Simulation summary

GGA-PBEsol gives beta-Ge₃N₄ ([11̄00] axis strained by +1.5%, remaining dimensions unchanged) an energy relative to the unstrained cell of 2.407 meV/atom and a uniaxial stress, positive in tension of 4.437 GPa.

PET-OMat-S (machine-learned potential) predicts that CdSnS₂ (#166) has a bulk modulus of 61 GPa.

HSE gives InSi2TaO8 (I-4m2) a theoretical smallest direct gap of 5.478 eV.

PBE+D3(BJ) predicts that HgGaSeTe (#187) has a density of 7.324 g/cm³, a mean distance to the nearest neighbour of 2.641 Å, a lattice constant a of 3.693 Å, a lattice constant c of 18.31 Å and a mean distance from the Hg site to its 4 nearest neighbours of 2.919 Å.